hexagonal TiCoGe (titanium cobalt germanide) (P63mc, hexagonal), (10-10) facet, t_film = 10.3 Å by HSE06 → calculated band gap 0.00 eV
rhombohedral intermetallic CoPt2Cu (R3m, rhombohedral), (11-20) facet, t_film = 6.7 Å by HSE06 → calculated band gap 0.00 eV
hexagonal Ti6TaAlC4 (titanium tantalum aluminum carbide) (P-6m2, hexagonal), neutral antisite Ti on the Ta sublattice (Ti_Ta), 48-atom host supercell by PBEsol → density of states within about 0.4 eV of the Fermi level 0.470 states/eV per atom
orthorhombic In2AlSb3 (indium aluminum antimonide) (Pmmn, orthorhombic), (100) facet, t_film = 10.0 Å by HSE06 → density of states within about 0.2 eV of the Fermi level 0.287 states/eV per atom
tetragonal intermetallic TiRh4Al3 (P4/mmm, tetragonal), neutral Al vacancy (V_Al) (site 3 of 3), 32-atom host supercell by PBEsol → density of states within about 0.4 eV of the Fermi level 0.380 states/eV per atom
orthorhombic Ru2Ag3AuO10 (ruthenium silver gold oxide) (Pmm2, orthorhombic) by vdW-DF-cx → density of states within about 0.4 eV of the Fermi level 0.316 states/eV per atom, spin polarisation near the Fermi level -6.39 %, largest spin moment on one atom 0.157 μB
RbAg3Se2 (C2/m), (110) surface, 8.3 Å film by PBEsol → electron affinity 2.88 eV
trigonal HgZn2S2Te (P3m1, trigonal), neutral antisite S on the Hg sublattice (S_Hg), relative to the pure elements, supercell of 24 atoms by PBEsol → formation energy 2.17 eV
tetragonal WO3 (P4/ncc, tetragonal), W-site Cd (Cd_W), on 1 of 8 sublattice sites by PBEsol (remark: doubtful: the moment doesn't fit the electron count, so bands are partly filled on this k-mesh) → net spin moment of the cell 0.886 μB, largest spin moment on one atom 0.938 μB
Tl2HgGeTe4 (I-42m), (100) surface, 12.5 Å film by r²SCAN+SOC (remark: doubtful: it includes the strain energy of another functional's geometry) → surface energy 0.17 J/m²
orthorhombic Zr3IrN (zirconium iridium nitride) (Cmcm, orthorhombic), neutral N vacancy (V_N), relative to the pure elements, supercell of 30 atoms by HSE06 (remark: doubtful: it includes the strain energy of another functional's geometry) → formation energy 4.19 eV
monoclinic ordered Cd0.25Hg0.25Zn0.5Se (Pm, monoclinic), neutral Se vacancy (V_Se) (next to 1 Cd, 2 Hg and 1 Zn), relative to the pure elements, supercell of 32 atoms by r²SCAN+D4+SOC (remark: doubtful: it includes the strain energy of another functional's geometry) → formation energy 1.56 eV
trigonal TiMn2O6 (titanium manganese oxide) (P-31m, trigonal), neutral native O interstitial (O_i), 27-atom host supercell by r²SCAN (remark: not the ground state) → largest shift of a host atom 0.490 Å
orthorhombic intermetallic Au2CuSn3 (Cmcm, orthorhombic), (110) facet, t_film = 8.3 Å by r²SCAN → surface energy 0.74 J/m²
tetragonal intermetallic Ba2Cd (I4/mmm, tetragonal), (110) facet, t_film = 17.8 Å by PBEsol → work function 2.57 eV
Co (R-3m), (0001) surface, 14.7 Å film by r²SCAN → work function 4.58 eV; vs experimental value: Co (P63/mmc): work function = 5.2 eV (single crystal, (0001) face, angle-resolved photoemission)